Calculated properties

When BaSrZn$_{2}$SiGa (P3m1) is calculated with r2SCAN (remark: doubtful), the unscreened plasma energy averaged over polarisation directions is 3.418 eV, the Drude ħω_p (ab-plane component) is 4.155 eV, the c-axis Drude plasma frequency is 0.712 eV and the ρ$_{0λ}$ along c is 114.2 10⁻¹⁶ Ω m². When BaGeSb (P-6m2) is calculated with r2SCAN, the unscreened plasma energy averaged over polarisation directions is 4.430 eV, the Drude ħω_p (ab-plane component) is 4.837 eV, the c-axis Drude plasma frequency is 3.475 eV, the product of resistivity and electron mean free path, averaged over directions is 20.41 10⁻¹⁶ Ω m², the product of resistivity and electron mean free path in the ab plane is 17.81 10⁻¹⁶ Ω m² and the ρ$_{0λ}$ along c is 28.84 10⁻¹⁶ Ω m². When AgAuO2 (Pmmm) (on the lattice of AgCuO2) is calculated with PBEsol (remark: doubtful), the unscreened plasma energy averaged over polarisation directions is 3.268 eV. We ran PBEsol on Sc$_{3}$InS (Pm$\bar{3}$m) and found that its unscreened plasma energy averaged over polarisation directions is 2.878 eV, its product of resistivity and electron mean free path, averaged over directions is 22.44 10⁻¹⁶ Ω m², its polycrystalline Poisson's ratio ν (Hill average) is 0.244, its longitudinal wave speed c$_{L}$ in a polycrystal is 5.897 km/s, its S-wave velocity of the polycrystalline material is 3.431 km/s and its θ$_{D}$ from elastic constants is 407.3 K. We ran r2SCAN on CaLa2InN (P4/mmm) (on the lattice of SrLa2InN) (remark: doubtful) and found that its unscreened plasma energy averaged over polarisation directions is 1.923 eV, its Drude ħω_p (ab-plane component) is 1.948 eV and its c-axis Drude plasma frequency is 1.873 eV. When Ag2PtCuAl2 (C2) is calculated with PBEsol (remark: doubtful: the cells may differ in a second way, such as a distortion that only some of them made, so their differences needn't come from the stated change), the unscreened plasma energy averaged over polarisation directions is 5.366 eV and the product of resistivity and electron mean free path, averaged over directions is 13.51 10⁻¹⁶ Ω m². We ran PBEsol on TiCu$_{5}$ (F$\bar{4}$3m) and found that its unscreened plasma energy averaged over polarisation directions is 3.574 eV, its product of resistivity and electron mean free path, averaged over directions is 9.600 10⁻¹⁶ Ω m², its polycrystalline Poisson's ratio ν (Hill average) is 0.310, its longitudinal wave speed c$_{L}$ in a polycrystal is 5.576 km/s, its S-wave velocity of the polycrystalline material is 2.925 km/s and its θ$_{D}$ from elastic constants is 421.5 K. When ZrVSn (P4/nmm) is calculated with PBEsol, the unscreened plasma energy averaged over polarisation directions is 3.351 eV, the Drude ħω_p (ab-plane component) is 3.728 eV, the c-axis Drude plasma frequency is 2.427 eV, the product of resistivity and electron mean free path, averaged over directions is 17.96 10⁻¹⁶ Ω m², the product of resistivity and electron mean free path in the ab plane is 14.90 10⁻¹⁶ Ω m² and the ρ$_{0λ}$ along c is 30.46 10⁻¹⁶ Ω m². When Sc$_{3}$TaO (Pm$\bar{3}$m) is calculated with PBEsol, the unscreened plasma energy averaged over polarisation directions is 3.607 eV, the product of resistivity and electron mean free path, averaged over directions is 10.54 10⁻¹⁶ Ω m², the polycrystalline Poisson's ratio ν (Hill average) is 0.287, the longitudinal wave speed c$_{L}$ in a polycrystal is 5.420 km/s, the S-wave velocity of the polycrystalline material is 2.963 km/s and the θ$_{D}$ from elastic constants is 384.9 K. We ran r2SCAN on AgAl5 (C2/m) (remark: doubtful) and found that its unscreened plasma energy averaged over polarisation directions is 9.214 eV and its product of resistivity and electron mean free path, averaged over directions is 7.270 10⁻¹⁶ Ω m². When VTiSi (I4/mmm) is calculated with r2SCAN (remark: doubtful), the unscreened plasma energy averaged over polarisation directions is 3.700 eV and the c-axis Drude plasma frequency is 2.647 eV. When ordered Ba$_{0.5}$Sr$_{0.5}$ (Fd$\bar{3}$m) is calculated with PBEsol (remark: doubtful), the unscreened plasma energy averaged over polarisation directions is 2.336 eV. We ran r2SCAN on HfTiCu (P4/mmm) and found that its unscreened plasma energy averaged over polarisation directions is 3.069 eV, its Drude ħω_p (ab-plane component) is 3.352 eV, its c-axis Drude plasma frequency is 2.404 eV, its product of resistivity and electron mean free path, averaged over directions is 19.05 10⁻¹⁶ Ω m², its product of resistivity and electron mean free path in the ab plane is 15.67 10⁻¹⁶ Ω m² and its ρ$_{0λ}$ along c is 33.53 10⁻¹⁶ Ω m². When AgLaY (Cmcm) (on the lattice of MgLaY) is calculated with PBEsol (remark: doubtful), the unscreened plasma energy averaged over polarisation directions is 3.000 eV and the product of resistivity and electron mean free path, averaged over directions is 16.23 10⁻¹⁶ Ω m². We ran PBEsol on NbPdCu$_{4}$ (F$\bar{4}$3m) and found that its unscreened plasma energy averaged over polarisation directions is 3.834 eV, its product of resistivity and electron mean free path, averaged over directions is 10.43 10⁻¹⁶ Ω m², its polycrystalline Poisson's ratio ν (Hill average) is 0.304, its longitudinal wave speed c$_{L}$ in a polycrystal is 5.639 km/s, its S-wave velocity of the polycrystalline material is 2.992 km/s and its θ$_{D}$ from elastic constants is 426.6 K. We ran PBEsol on RuO2 (P42/mnm) (+5.4% shear strain between [110] and [001]) and found that its unscreened plasma energy averaged over polarisation directions is 3.623 eV, its product of resistivity and electron mean free path, averaged over directions is 11.79 10⁻¹⁶ Ω m², its strain energy per atom is 10.78 meV per atom and its tangential stress is 6.237 GPa. Experimentally, unstrained RuO2 (P42/mnm) has a plasma energy of 5.22 eV (Drude term of Drude-Lorentz fit, bulk).